Simulation summary

(010)-oriented monoclinic CdO6Sr2Te surface [C2/m], 5.7 Å film by DFT-HSE06 → mean NN distance 2.054 Å, slab thickness between the outermost nuclei 4.905 Å, closest atom–atom distance 1.848 Å
(10-10)-oriented trigonal CdO3Sr2 surface [P-3m1], 12.3 Å film by DFT-HSE06 → mean NN distance 2.293 Å, slab thickness between the outermost nuclei 11.32 Å, closest atom–atom distance 2.143 Å
(110)-oriented orthorhombic Au2LaNi surface [Cmcm], 11.5 Å film by DFT-r2SCAN → mean NN distance 2.633 Å, slab thickness between the outermost nuclei 10.30 Å, closest atom–atom distance 2.530 Å
(010)-oriented monoclinic AuCa2Pt surface [P21/m], 4.4 Å film by DFT-r2SCAN → mean NN distance 2.800 Å, slab thickness between the outermost nuclei 2.351 Å, closest atom–atom distance 2.790 Å
MgPdGa [I4mm], (100) surface, 8.1 Å film by DFT-r2SCAN → mean NN distance 2.628 Å, slab thickness between the outermost nuclei 6.512 Å, closest atom–atom distance 2.543 Å
(001)-oriented cubic PPtS surface [P213], 5.8 Å film by DFT-r2SCAN → mean NN distance 2.204 Å, slab thickness between the outermost nuclei 3.941 Å, closest atom–atom distance 2.139 Å
AgW5, thin (010)-oriented layer, about 14 Å thick ({100} on the underlying cubic axes), with Re for the outermost W by DFT-PBEsol → mean NN distance 2.650 Å, distance between the outermost atomic planes 11.90 Å, shortest interatomic distance between a substituted site and the remainder of the film 2.586 Å
Mg4Rh2Ag3 [P-3m1], (0001) surface, 8.4 Å film by DFT-r2SCAN → mean NN distance 2.687 Å, slab thickness between the outermost nuclei 7.072 Å, closest atom–atom distance 2.666 Å
(100)-oriented orthorhombic BaBi2CaZn surface [Cmc21], 4.8 Å film by DFT-HSE06 → mean NN distance 2.920 Å, slab thickness between the outermost nuclei 4.358 Å, closest atom–atom distance 2.704 Å
(10-10)-oriented trigonal Ba2InPt4Sn surface [P-3m1], 12.0 Å film by DFT-r2SCAN → mean NN distance 2.800 Å, slab thickness between the outermost nuclei 10.37 Å, closest atom–atom distance 2.616 Å
(10-10)-oriented hexagonal Au2InSr surface [P63/mmc], 8.3 Å film by DFT-r2SCAN → mean NN distance 2.921 Å, slab thickness between the outermost nuclei 6.399 Å, closest atom–atom distance 2.769 Å
(100)-oriented monoclinic Fe4GaZn surface [C2/m], 14.0 Å film by DFT-PBEsol → mean NN distance 2.401 Å, slab thickness between the outermost nuclei 12.29 Å, closest atom–atom distance 2.307 Å
rock-salt ScAs [Fm-3m], (001) surface, 13.5 Å film by DFT-r2SCAN → mean NN distance 2.700 Å, slab thickness between the outermost nuclei 11.12 Å, closest atom–atom distance 2.644 Å
(010)-oriented monoclinic Al6MoNb surface [C2/m], 9.7 Å film by DFT-r2SCAN → mean NN distance 2.650 Å, slab thickness between the outermost nuclei 7.811 Å, closest atom–atom distance 2.528 Å
In2S3 [R-3c], (11-20) surface, 6.6 Å film by DFT-HSE06 → mean NN distance 2.491 Å, slab thickness between the outermost nuclei 5.727 Å, closest atom–atom distance 2.439 Å
(101)-oriented tetragonal Al3Co2 surface [I4/mmm], 8.6 Å film by DFT-PBEsol → mean NN distance 2.406 Å, slab thickness between the outermost nuclei 7.703 Å, closest atom–atom distance 2.302 Å
CaCoSb2, thin (101)-oriented layer, about 8 Å thick (on the ordered crystal's own axes), with Sn for the outermost Sb by DFT-PBEsol → mean NN distance 2.708 Å, distance between the outermost atomic planes 6.395 Å, shortest interatomic distance between a substituted site and the remainder of the film 2.451 Å
(100)-oriented tetragonal CaHfIr surface [P4/nmm], 4.5 Å film by DFT-r2SCAN → mean NN distance 2.626 Å, slab thickness between the outermost nuclei 2.895 Å, closest atom–atom distance 2.487 Å
(010)-oriented monoclinic ordered PbS0.25Se0.25Te0.5 surface [Cm], 4.4 Å film by DFT-PBEsol → mean NN distance 2.844 Å, slab thickness between the outermost nuclei 2.863 Å, closest atom–atom distance 2.697 Å
TiSn2Se6 [C2/m], sheet, 2 layers by r²SCAN+D3(BJ) → mean NN distance 2.632 Å, distance between the outermost atomic planes 9.427 Å, mean layer spacing 6.183 Å
O4Sr2Tc, thin (001)-oriented layer, about 13 Å thick, with Pb for the outermost Sr by DFT-PBEsol → mean NN distance 2.147 Å, distance between the outermost atomic planes 10.54 Å, shortest interatomic distance between a substituted site and the remainder of the film 2.711 Å
SrAg4Ge2 [Cmmm], (100) surface, 8.8 Å film by DFT-r2SCAN → mean NN distance 2.664 Å, slab thickness between the outermost nuclei 6.659 Å, closest atom–atom distance 2.414 Å
(101)-oriented tetragonal IrTa4 surface [I4/m], 9.0 Å film by DFT-r2SCAN → mean NN distance 2.661 Å, slab thickness between the outermost nuclei 8.016 Å, closest atom–atom distance 2.569 Å
WNi2 [Immm], (110) surface, 4.2 Å film by DFT-r2SCAN → mean NN distance 2.484 Å, slab thickness between the outermost nuclei 2.020 Å, closest atom–atom distance 2.467 Å
Sr2MgZn [P4/mmm], (110) surface, 11.0 Å film by DFT-r2SCAN → mean NN distance 3.286 Å, slab thickness between the outermost nuclei 8.495 Å, closest atom–atom distance 3.182 Å
(100)-oriented tetragonal BiSbTi2Zr2 surface [I4mm], 7.9 Å film by DFT-r2SCAN → mean NN distance 2.867 Å, slab thickness between the outermost nuclei 6.886 Å, closest atom–atom distance 2.693 Å
Fe3Pt2Ni [C2/m], (100) surface, 19.2 Å film by DFT-PBEsol → mean NN distance 2.527 Å, slab thickness between the outermost nuclei 16.98 Å, closest atom–atom distance 2.492 Å
AgMnSnTe3, thin (001)-oriented layer, about 9 Å thick (on the ordered crystal's own axes), with Se for the outermost Te by DFT-PBEsol → mean NN distance 2.729 Å, distance between the outermost atomic planes 7.104 Å, shortest interatomic distance between a substituted site and the remainder of the film 2.614 Å
(11-20)-oriented hexagonal C2PSnTa4 surface [P-6m2], 4.9 Å film by DFT-r2SCAN → mean NN distance 2.246 Å, slab thickness between the outermost nuclei 3.900 Å, closest atom–atom distance 2.044 Å
Pt2Ni5 [I4/mmm], (001) surface, 12.0 Å film by DFT-PBEsol → mean NN distance 2.471 Å, slab thickness between the outermost nuclei 9.785 Å, closest atom–atom distance 2.430 Å
TiNbC [R3m], (11-20) surface, 4.6 Å film by DFT-r2SCAN → mean NN distance 2.053 Å, slab thickness between the outermost nuclei 3.045 Å, closest atom–atom distance 2.020 Å
(10-10)-oriented hexagonal Al3Pd2RhZr3 surface [P-62m], 6.2 Å film by DFT-r2SCAN → mean NN distance 2.594 Å, slab thickness between the outermost nuclei 4.594 Å, closest atom–atom distance 2.490 Å